[rVV10] TaSn2PtSe8 in Pm, sheet, 1 layer: calculated band gap = 0.00 eV
[r2SCAN+rVV10] Rh7Co2 in P-31m, (0001) surface, 12.8 Å film (remark: not the ground state): work function = 5.10 eV